crystal  space group  system  theory  remark  result
N2 O1 Si2  Cmc21  Mn_Si defect, charge 0, spin 3/2, about C1 symmetry, nucleus: Mn with 1 O at 1.77 Å and 3 N at 1.81 to 1.84 Å, part of the defect and with the most spin  PBEsol on HSE06 geometries  -  Voronoi atomic spin population ρ 2.557 electrons
reaction Ru(CH3)Cp(CO)2* → Ru(cyclo[CCHCHCHCH])(CH3)(CO)2* + H* on Ru(0001) precovered with 10.1 H per nm²  -  1.59 nm² cell  optB88-vdW//rev-vdW-DF2  the same calculation in rev-vdW-DF2 missed its lab check on clean surfaces' barriers; the search may have missed a lower arrangement of the layer  activation barrier relative to the adsorbed reactant 0.58 eV; transition-state energy relative to the gas-phase reactant -1.77 eV; change in apparent activation energy relative to the clean surface, both measured from the gas phase 0.57 eV